Rh_Ta defect at a depth of 0.6 Å in N-terminated ε-TaN(10-11) by rev-vdW-DF2 (remark: this method missed its lab check on pure metals; reference state: metastable, as a structure with a displaced host atom lies lower) -> segregation energy (from the like site 3.7 Å deep, negative if this site is favored) -2.76 eV